Computed values

Q: What does rev-vdW-DF2 give for ZrSn2S2Se4 (space group C2/m, no. 12)?
A: The lowest ω_opt(Γ) (< 0 if imaginary) is 16.44 cm⁻¹.

Task: estimate the MACE-MPA-0 (machine-learned potential) result for AgInGeSe4 (space group I-4, no. 82) (ε_[001] = +1%, uniaxial).
Answer: lowest ω_opt(Γ) (< 0 if imaginary) 45.65 cm⁻¹

Task: estimate the r2SCAN result for ordered HgIn0.5Al0.5Cl2 (space group Cm, no. 8).
Answer: lowest ω_opt(Γ) (< 0 if imaginary) 11.66 cm⁻¹, average high-frequency dielectric constant 4.846 and isotropically averaged refractive index n(λ → ∞) 2.201

Task: estimate the SOGGA result for intermetallic MnRh2Al3 (space group P4/mmm, no. 123) (in the unit cell of MnCo2Al3).
Answer: lowest ω_opt(Γ) (< 0 if imaginary) 150.9 cm⁻¹

Q: What does PBEsol give for Cs2K2OAt2 (space group I4/mmm, no. 139) (in the unit cell of Cs2Rb2OAt2)?
A: The lowest ω_opt(Γ) (< 0 if imaginary) is 27.21 cm⁻¹.

Q: What does MACE-MPA-0 (machine-learned potential) give for scandium indium oxide (ScInO2) (space group P6_3/mmc, no. 194)?
A: The lowest ω_opt(Γ) (< 0 if imaginary) is -58.37 cm⁻¹.

Task: estimate the r2SCAN result for potassium thallium vanadium selenide (K2TlVSe4) (space group I-42m, no. 121) (at 1.5 GPa).
Answer: lowest ω_opt(Γ) (< 0 if imaginary) 43.59 cm⁻¹, average high-frequency dielectric constant 6.310 and isotropically averaged refractive index n(λ → ∞) 2.512

Q: What does HSE06 give for scandium bismuth oxide (ScBiO4) (space group C2/c, no. 15)?
A: The lowest ω_opt(Γ) (< 0 if imaginary) is 93.02 cm⁻¹.